LiNbO3-type manganese metastannate; r²SCAN+U; magnetic moment: 0.00 μB per atom
ilmenite-type CuO3V (R-3); r²SCAN+U; shear modulus: 31 GPa; Young's modulus: 86 GPa
NbZn2 Laves phase(11-20) slab; r2SCAN; surface energy: 2.06 J/m²
cubic As12Co4Sr (Im-3); r2SCAN; density: 7.01 g/cm³; energy above competing phases: 50 meV/atom; cohesive energy: 3.58 eV/atom; states at Fermi level: 0.33 per eV per atom
hexagonal MnO4RbV (P6_3); r²SCAN+rVV10; volume: 17.0 Å³ per atom
tetragonal GaMn3 (I4/mmm); r2SCAN; formation energy: -0.16 eV per atom
monoclinic Ga4Mn3(0 0 1) slab (C2/m); r2SCAN; surface energy: 1.17 J/m²
hexagonal NaNbO2 (P6_3/mmc); HSE06; computed least direct gap: 2.41 eV
orthorhombic Ga4Mn(2 0 1) slab (Pnnm); r2SCAN; surface energy: 0.77 J/m²
tetragonal Ac2Ca5 (I4/mmm); r2SCAN; bulk modulus: 19 GPa
rhombohedral B2InO6Sc (R-3); r2SCAN; computed band gap: 4.83 eV
trigonal BiCrO6Te(0001) slab (P-31c); r2SCAN (remark: may be polar); surface energy: 1.49 J/m²
orthorhombic magnesium orthovanadate (Cmce); r2SCAN; computed band gap: 3.70 eV; vs experiment: optical gap 3.85 eV (fundamental absorption boundary, optical absorption)
triclinic lithium ditungstate (P-1); HSE06; bulk modulus in HSE06: 63.5 GPa; shear modulus in HSE06: 31 GPa; Young's modulus in HSE06: 81 GPa
triclinic F6FeZr (P-1); r²SCAN+U; largest atomic moment: 3.48 μB; magnetisation: 0.00 T; lead of parallel spins over the best other order: -1 meV per magnetic atom
tetragonal AgCuGeTe4Zn (I-4); HSE06; computed least direct gap: 0.35 eV; computed band gap with spin-orbit coupling: 0.10 eV